First-principles data

Ge2Si in Imma, +1.5% shear strain between [001] and [100]; rev-vdW-DF2; calculated smallest direct gap 0.404 eV